DFT results

crystal  space group  system  functional  remark  result
Ca3 In1 O1  Pm3̄m  neutral point defect V_In, 35-atom cell  DFT-PBEsol  -  density of states within about 0.4 eV of the Fermi level 0.467 states/eV per atom
N3 Ta1 W2  P3m1  neutral point defect V_N (site 4 of 6), 48-atom cell  OFR2  -  density of states within about 0.4 eV of the Fermi level 0.550 states/eV per atom
Nb4MoSSe9  R3m  Sb substituting for Se (site 8 of 9), 3.7% Sb  r²SCAN+D3(BJ)  -  density of states within about 0.4 eV of the Fermi level 0.405 states/eV per atom; spin polarisation near the Fermi level -22.45 %; largest spin moment on one atom 0.611 μB
Pt2 Rh1 Zn1  Cmmm  -  DFT-HSE06  -  density of states within about 0.4 eV of the Fermi level 0.559 states/eV per atom
Ag3 Al5  P1  neutral point defect V_Al (site 5 of 5), 32-atom cell  DFT-PBEsol  -  density of states within about 0.4 eV of the Fermi level 0.334 states/eV per atom
Hf2 Se4 Te2 Ti1  -  neutral point defect V_Se (site 2 of 4) in a sheet, 27-atom cell  HISS  -  density of states within about 0.4 eV of the Fermi level 0.275 states/eV per atom
As2 W1  C2/m  -  HSEsol  -  density of states within about 0.4 eV of the Fermi level 0.294 states/eV per atom
Ga2 Mo1 Ni3  P4/mmm  -  TM  -  density of states within about 0.4 eV of the Fermi level 0.695 states/eV per atom
C2 Hf1 S2 Sc3  P3m1  neutral point defect V_S (next to 6 Sc), 32-atom cell  DFT-HSE06  -  density of states within about 0.4 eV of the Fermi level 0.255 states/eV per atom
Cu1 Hf1 Zr2  P4/mmm  neutral point defect Cu_Zr, 32-atom cell  DFT-PBEsol  -  density of states within about 0.4 eV of the Fermi level 0.913 states/eV per atom
N6 Nb1 Ti1 Zr4  P3m1  point defect C_N (site 2 of 6), 1 in 24  DFT-HSE06  doubtful: the cells may differ in a second way, such as a distortion that only some of them made, so their differences needn't come from the stated change  density of states within about 0.4 eV of the Fermi level 0.296 states/eV per atom
C1 Sb2 Ti6  P6̄2m  neutral point defect Nᵢ, 27-atom cell  optPBE-vdW  -  density of states within about 0.4 eV of the Fermi level 0.797 states/eV per atom
Ca2 Ga3 Hf1 Pt4  P4̄m2  -  HISS  -  density of states within about 0.4 eV of the Fermi level 0.389 states/eV per atom
Al1 Cu2 Rh2 Ti3  Pmm2  -  SCAN  -  density of states within about 0.4 eV of the Fermi level 0.833 states/eV per atom
P3 S1 Se4 Y8  R3̄m  -  r²SCAN+SOC  -  density of states within about 0.4 eV of the Fermi level 0.335 states/eV per atom
Ge2 P2 Sr1  R3̄m  point defect S_P, 1 in 14  optB88-vdW  -  density of states within about 0.4 eV of the Fermi level 0.198 states/eV per atom
Co3 Ni1 Si8  P4/mmm  point defect Al_Co (site 1 of 2), 1 in 12  r²SCAN+rVV10  -  density of states within about 0.4 eV of the Fermi level 0.202 states/eV per atom
N1 Zr4  Pm3̄m  -  OFR2  -  density of states within about 0.4 eV of the Fermi level 0.857 states/eV per atom
V  Im3̄m  point defect Ti_V, 12.5% Ti  r²SCAN-L  -  density of states within about 0.4 eV of the Fermi level 1.771 states/eV per atom
La6CoZn2  P-62m  Au substituting for Zn, 1 in 6  HSE12s  -  density of states within about 0.4 eV of the Fermi level 1.033 states/eV per atom
Mg3Y3IrAgCu  P3  neutral C interstitial, 27-atom cell  rMS-RPBEl  -  density of states within about 0.4 eV of the Fermi level 0.667 states/eV per atom
Al6 Cu1 Ni3 Pt2  Cm  point defect Ga_Pt (next to 8 Al, 1 Cu, 4 Ni and 1 Pt), 1 in 6  DFT (LDA)  -  density of states within about 0.4 eV of the Fermi level 0.281 states/eV per atom
Al1 Cu2 Ga1 Sc4  R3̄m  point defect Pb_Al, 1 in 4  HISS  -  density of states within about 0.4 eV of the Fermi level 0.406 states/eV per atom
Ba2SrIn  P1  La substituting for Ba (11-fold site), 1 in 16  MS1  -  density of states within about 0.4 eV of the Fermi level 1.241 states/eV per atom
Bi2 In1 Ti5  I4/mcm  -  MVS  -  density of states within about 0.4 eV of the Fermi level 0.898 states/eV per atom
C7 Mo2 Si5  R3m  point defect In_Mo (site 2 of 2), 12.5% In  MS-PBEl  -  density of states within about 0.4 eV of the Fermi level 0.226 states/eV per atom
D022 TiAl₃  -  point defect As_Al (site 1 of 2), 1 in 27  mBEEF  -  density of states within about 0.4 eV of the Fermi level 0.371 states/eV per atom
Pd7 Y1  Fm3̄m  -  DFT-r2SCAN  doubtful  density of states within about 0.4 eV of the Fermi level 1.029 states/eV per atom
Ca2 Pd1 Pt8 Sr1  C2/m  neutral point defect Pt_Ca, 36-atom cell  DFT-PBEsol  -  density of states within about 0.4 eV of the Fermi level 0.652 states/eV per atom
Cr1 Zn1 Zr2  P4/mmm  point defect Fe_Cr, 1 in 8  DFT-r2SCAN  -  density of states within about 0.4 eV of the Fermi level 0.799 states/eV per atom; spin polarisation near the Fermi level -24.62 %; net spin moment of the cell 14.86 μB; largest spin moment on one atom 2.968 μB
Ba7In3O2  P2/m  -  DFT-PBEsol  -  density of states within about 0.4 eV of the Fermi level 0.616 states/eV per atom
Ni5O8  R-3m  S substituting for O (3-fold site), 1 in 16  DFT-PBEsol  doubtful  density of states within about 0.4 eV of the Fermi level 0.359 states/eV per atom; net spin moment of the cell 0.000 μB; largest spin moment on one atom 1.314 μB